- diamond cubic Si in Fd-3m, S on Si's site next to interstitial N, charge 0, spin 1/2, about Cs symmetry, nucleus: Si with 4 Si at 2.36 to 2.37 Å, 3.8 Å from the atom with the most spin, mean of 2 alike: HSE06 (remark: the cell is far too small for this state; the isotropic part lacks core polarization) ²⁹Si HFC A_xx (principal value of smallest magnitude) -20.8 MHz, middle principal silicon-29 HFC value by magnitude -22.0 MHz, largest-magnitude principal value of the ²⁹Si hyperfine tensor -24.3 MHz
- amorphous In-Ga-Zn-O (In:Ga:Zn = 5:1:3), In atom (with a share of the trapped electrons; neighbours O at 2.16, 2.20, 2.28 and 2.30 Å; nearest metal Zn at 2.80 Å; 1.94 Å from the defect) at an O vacancy (charge 0; the missing O was bonded to 2 In and 2 Zn; nearest metals Zn at 1.5 Å, In at 1.9 Å, In at 2.0 Å, Zn at 2.9 Å and Zn at 3.5 Å): r²SCAN (remark: such values missed their lab check, which had only other elements; a learned potential made the glass; the structure isn't a minimum in HSE06) C_Q (e²qQ/h) of ¹¹⁵In -201 MHz, quadrupolar asymmetry 0.64
- bare cubic TaN(100), distorted, S atom (bonded to 2 H, and to Ta of the surface) of intact adsorbed H2S, coverage 0.65 per nm²: r2SCAN ΔSCF on r2SCAN+rVV10 geometries (remark: its lab check passed, but had no case like this; the thin slab distorts; the surface is metastable, as it has a lower form; the slab is probably too thin, so it may be 0.4 eV off; at best metastable, as a reacted form is lower) BE(S 2p3/2) relative to the Fermi edge with single-line experimental calibration 164.49 eV
- amorphous In-Ga-Zn-O (In:Ga:Zn = 1:3:6), O atom (bonded to 1 In, 1 Ga and 1 Zn; 2.14 Å from the defect) at interstitial H (charge -1; as a hydroxyl; nearest metals Zn at 2.5 Å, Ga at 2.5 Å, Zn at 2.5 Å, Ga at 2.7 Å and Zn at 3.0 Å): LAK on r2SCAN geometries (remark: such values missed their lab check; a learned potential made the glass; metals trap two of the electrons, and in HSE06 such forms are almost never as stable as charge +1; includes a lasting rearrangement of the glass) ¹⁷O quadrupolar coupling constant C_Q 4.10 MHz